PtCl2(CO)2 + SiH2Cl2 → PtHCl(CO)2 + SiHCl3 (gas-phase ligand exchange) / ωB97X-D3(BJ) / ΔS of reaction at 1 bar and 298 K: 8.9 J/(mol K) / reaction zero-point energy change ΔE_ZPE: 0.4 kJ mol⁻¹
N_O defect in a-In-Zn-O (In/Zn = 2/1), O site, pre-defect bonds to In of 2.09/2.09/2.12 Å, E_F = E_C, vs. ½N2 and ½O2 / DD-PBE0 (remark: a learned potential made the glass; not checked against measurements, and a related check on crystals missed; one site in one model; includes a lasting rearrangement of the glass) / E^f (q = -1): 4.21 eV
amorphous 1:3:6 indium-gallium-zinc oxide, Zn atom (bonded to 5 O; 3.54 Å from the defect) at an O vacancy (charge 0; the missing O was bonded to 1 In, 1 Ga and 2 Zn; nearest metals Ga at 1.7 Å, Zn at 1.7 Å, Zn at 1.9 Å, In at 2.8 Å and Ga at 3.5 Å) / DFT-r2SCAN (remark: not checked against measurements; a learned potential made the glass; with the core hole its sign may differ) / Zn 1s binding energy shift in the initial-state approximation, relative to the Zn mean in the pristine film: 0.14 eV / ΔE_B(Zn 1s, initial state) with respect to the same site in the defect-free cell: 0.04 eV
gaseous MoOBr⁺, triplet, cation of: bromooxomolybdenum / ωB97X-D3(BJ) / molybdenum–oxygen distance: 1.610 Å / molybdenum–bromine distance: 2.337 Å / Br-Mo-O bond angle: 118 degrees
Lu + W system (two neutral atoms in free space), lowest state identified, spin-unrestricted SCF / scalar-relativistic Hartree-Fock (remark: unlike r2SCAN's) / 2M_S at R = 0.45 Å: 3 / 2M_S at R = 1.6 Å: 3 / 2M_S at R = 2 Å: 5 / 2M_S at R = 2.2 Å: 5
Br-substituted m-HfO2(-111), initially bare, with 3.1 O per nm² removed and 2 Br added for each, reaction O(surface) + Br2(g) → 2 Br(surface) + 1/2 O2(g), surface area of 1.31 nm² per cell / RPBE//r2SCAN+rVV10 (remark: not checked against measurements) / cumulative average reaction energy up to this coverage, starting from zero: 0.74 eV
dissociative ionization of gaseous SnCl3(NSi2H6) to SnCl3⁺ + NSi2H6 + 2e⁻ by electron impact / PBE0-D3(BJ)//ωB97X-D3(BJ) (remark: not checked against measurements) / E_th (thermochemical, 0 K): 11.86 eV
trigonal Te, Se_Te / DFT-HSE06 (remark: this method missed its lab check) / only stable charge state q: 0.00 e